Calculated properties

Task: estimate the SevenNet-0 (machine-learned potential) result for Mg2Pb3Se3S2 (Imm2) (uniaxial strain ε = -0.75% along [100]).
Answer: atomic volume 25 Å^3/atom

Q: What does HSE06 give for PdZn4 (Immm) (remark: doubtful: it relaxed to a cell whose proportions differ from the given one's by over 8%)?
A: The atomic volume is 15 Å^3/atom.

Task: estimate the r2SCAN result for RbAlSe2O8 (P-3m1) (P = 16 GPa).
Answer: atomic volume 12 Å^3/atom

Q: What does PBEsol give for CsBiSSe (R3m) (biaxially strained by -0.8% in the (0001) plane)?
A: The atomic volume is 31 Å^3/atom.

Q: What does PBEsol give for the Sc-Ir-Cu compound Sc4IrCu3 (P4/mmm)?
A: The atomic volume is 16 Å^3/atom.

Task: estimate the HSE06+D3 result for ordered SiS0.5Se1.5 (Cm).
Answer: atomic volume 29 Å^3/atom

Q: What does r2SCAN give for SnPbMg2Se2Te2 (P3m1) (biaxially strained by -3% in the (0001) plane)?
A: The atomic volume is 31 Å^3/atom.

Task: estimate the r2SCAN result for ordered Cd0.8Hg0.2O (C2/m).
Answer: atomic volume 13 Å^3/atom